First-principles data

r2SCAN predicts that AuSn (space group Pnma) has an average on-site IFC (Au) of 65 N/m and an average on-site IFC (Sn) of 66 N/m.
r2SCAN predicts that Nb3Sb2Te5 (space group I-43m) has an average on-site IFC (Nb) of 235 N/m, an average on-site IFC (Sb) of 143 N/m and an average on-site IFC (Te) of 138 N/m.
r2SCAN predicts that Ba2Hf7O16 (space group R-3, no. 148) has an average on-site IFC (Ba) of 152 N/m, an average on-site IFC (Hf) of 348 N/m and an average on-site IFC (O) of 205 N/m.
r2SCAN predicts that 2H-AgGaO2 (space group P63/mmc) has an average on-site IFC (Ag) of 142 N/m, an average on-site IFC (Ga) of 269 N/m and an average on-site IFC (O) of 222 N/m.
r2SCAN gives RhHg2 (space group P4/mmm, no. 123) an average on-site IFC (Rh) of 148 N/m and an average on-site IFC (Hg) of 107 N/m.
r2SCAN gives CaNbSbO6 (space group P-31c, no. 163) an average on-site IFC (Ca) of 96 N/m, an average on-site IFC (Nb) of 452 N/m, an average on-site IFC (Sb) of 594 N/m and an average on-site IFC (O) of 221 N/m.
r2SCAN predicts that Li2SnF6 (space group P42/mnm, no. 136) has an average on-site IFC (Li) of 49 N/m, an average on-site IFC (Sn) of 580 N/m and an average on-site IFC (F) of 135 N/m.
r2SCAN predicts that CuInF6 (space group R-3, no. 148) has an average on-site IFC (Cu) of 399 N/m, an average on-site IFC (In) of 311 N/m and an average on-site IFC (F) of 134 N/m.
r2SCAN gives ScZr3Sb2 (space group I4mm, no. 107) an average on-site IFC (Sc) of 95 N/m, an average on-site IFC (Zr) of 137 N/m and an average on-site IFC (Sb) of 150 N/m.
r2SCAN predicts that LiH2AsO4 (space group Pna21, no. 33) has an average on-site IFC (Li) of 72 N/m, an average on-site IFC (H) of 184 N/m, an average on-site IFC (As) of 833 N/m and an average on-site IFC (O) of 337 N/m.
r2SCAN predicts that RbSb(SO4)F2 (space group Pna21, no. 33) has an average on-site IFC (Rb) of 29 N/m, an average on-site IFC (Sb) of 309 N/m, an average on-site IFC (S) of 1195 N/m, an average on-site IFC (O) of 337 N/m and an average on-site IFC (F) of 125 N/m.
r²SCAN+U predicts that Y2CrSbO7 (space group Imma) has an average on-site IFC (Y) of 203 N/m, an average on-site IFC (Cr) of 339 N/m, an average on-site IFC (Sb) of 626 N/m and an average on-site IFC (O) of 222 N/m.